Calculated properties

- CdPuO4 (Cmmm): r²SCAN site magnetic moment (max.) 1.94 μB, saturation magnetisation μ_0M_s 0.00 T, ferromagnetic stabilization energy relative to the lowest competing magnetic order -2 meV per magnetic atom
- vacancy-ordered double perovskite cesium hexachlorotungstate(IV), along: 1 1 0: r²SCAN ideal tensile strength σ_ideal 1.37 GPa, critical strain at the ideal tensile strength 24 %
- inverse perovskite Ti3AlN: the RPA on formation and cohesion (on r2SCAN's orbitals) atomisation energy per atom within the random phase approximation (RPA) 5.29 eV atom⁻¹
- As2TeS2 (C2/m): r2SCAN+rVV10 mass density 4.60 g/cm³, formation energy with respect to competing phases 48 meV per atom, cohesive energy 3.04 eV atom⁻¹
- Ni7(PO4)6 (P-1): r2SCAN+U+rVV10 (remark: the magnetic order is undecided) magnetization M 0.27 μB per atom
- NaAsTe2 (C2/c): r2SCAN+rVV10 G 11 GPa, Young's modulus E 27 GPa
- Fe11O12 (P-1): r2SCAN+U+rVV10 calculated band gap Eg 1.33 eV
- Mg8V5O16 (P1): HSE calculated band gap Eg 1.37 eV
- LiCuTe (F-43m): r²SCAN ΔE (ZrBeSi-type phase − this phase) 81 meV per atom
- Fe6SiB2 (Immm): r²SCAN formation energy from the elements -0.18 eV atom⁻¹
- CdBe2Se3 (Fdd2): r2SCAN+rVV10 cell volume per atom 20.3 A^3/atom
- Sc3Co8Sn (P3m1): r²SCAN formation energy from the elements -0.23 eV atom⁻¹
- MnNi2 (Cmmm): r2SCAN with spin-orbit coupling in second variation orbital contribution μL to the moment of the most magnetic atom in r²SCAN 0.008 μB
- Cu3MgV4O14 (P1): r2SCAN+U+rVV10 K0 65 GPa
- Ti2Fe3Pt3 (Pmmm), (111) surface: r²SCAN surface energy 2.23 J/m2
- MnCu2Ag (Fm-3m), u: 6.0, double counting: fixed, bands: r2scan, kelvin: 600: r2SCAN+DMFT at 600 K with U = 6 eV and a fixed double counting share of the density of states projected onto magnetic ions at the poorer gap edge in dynamical mean-field theory (0 if there is no gap or a wide band sets it) 0.00 %